DFT results

At the r2SCAN+SOC level, a neutral vacant C site (Va_C) (next to 6 Ti) in Ti3MoC4 [R-3m] (32 atoms/cell) shows a density of states within about 0.4 eV of the Fermi energy of 0.308 states/eV per atom.
According to DFT-HSE06, a neutral vacant N site (Va_N) (next to 3 Sc and 3 Y) in Y2Sc5InN8 [C2/m] (relative to the pure elements, supercell of 32 atoms) (remark: doubtful: it includes the strain energy of another functional's geometry) has an energy of formation of 3.9 eV.
At the BEEF-vdW level, the (11-20) surface of Ba2Pt6GaAs [R-3m] (13.4 Å film) shows a calculated E_gap of 0.0 eV.
At the DFT-HSE06 level, Pt4Au5 [I4/mmm] shows a calculated E_gap of 0.0 eV.
According to DFT-HSE06, SnGe2Te3 [P3m1] has a calculated largest gap near E_F of 0.636 eV and a calculated HOMO-LUMO energy gap ΔE_HL of 0.636 eV.
At the DFT-HSE06 level, TiW3 (0001) [R-3m] (4.6 Å slab) shows a density of states within about 0.2 eV of the Fermi energy of 1.024 states/eV per atom.
At the HSEsol level, RhSn4 [C2/m] shows a density of states within about 0.4 eV of the Fermi energy of 0.321 states/eV per atom.
According to DFT (LDA), a (010)-oriented slab of La5FeAg2 (thickness ≈ 12 Å, indices referred to the ordered cell) has a vacuum work function of 3.3 eV.
At the r2SCAN+D3(BJ)-ATM level, the (10-11) surface of Hf2CN4 [P-3m1] (14.2 Å film) shows an E_vac − E_VBM of 5.7 eV.
According to DFT-PBEsol, an As substitutional on S (As_S) (4-fold site) in MgMnBi2S4Br2 [C2/m] (1/12 substitution) (remark: not the ground state) has a calculated HOMO-LUMO energy gap ΔE_HL of 0.000 eV and a calculated largest gap near E_F of 0.270 eV.
At the MS-B86bl level, a (001) film of La3Y2Au3 (about 11 Å thick (on the ordered crystal's own axes)) shows a density of states within about 0.2 eV of the Fermi energy of 1.367 states/eV per atom.
According to vdW-DF-cx, ordered Ta0.25Nb0.75Se2 [P-3m1] has a density of states within about 0.4 eV of the Fermi energy of 0.556 states/eV per atom.
At the DFT-PBEsol level, a Sn substitutional on Sb (Sn_Sb) (site 1 of 3) in GaAl5As3Sb3 [Pmm2] (1/6 substitution) (remark: doubtful) shows a substitution energy E_sub of 0.9 eV.
According to r2SCAN+D3(BJ), a neutral Si-on-Ge antisite (Si_Ge) in Zn2GeSiN4 [Pm] (relative to the pure elements, supercell of 32 atoms) has an energy of formation of -2.3 eV.
According to r2SCAN+D3(BJ)-ATM, a S substitutional on Se (S_Se) (site 4 of 8) in Cd4HgZn3Se8 [P3m1] (1/24 substitution) has a substitution energy E_sub of -0.3 eV.
At the DFT-PBEsol level, BaPdAg2 (11-20) [R-3m] (9.3 Å slab) shows a surface energy of 0.9 J/m^2.